Calculated properties

formula  case  method  remark  E_a from the adsorbed reactant [eV]  reverse activation energy relative to the separately adsorbed products [eV]
the reaction CH3CH2I* → C2H5* + I* on Ru(0001) precovered with 1.9 (EtCp) per nm²  1.59 nm² cell  r²SCAN+rVV10//rev-vdW-DF2  the same calculation in rev-vdW-DF2 missed its lab check on clean surfaces' barriers; further bonds break past the saddle  0.18  1.76